Ruddlesden-Popper Ba2ZrO4 (I4/mmm)
functional: PBEsol
static dielectric constant: 36.1

WMoS3Se (P3m1, #156), -1.5% isotropic strain within the (0001) plane
functional: PBE+D3(BJ)
static dielectric constant: 12.8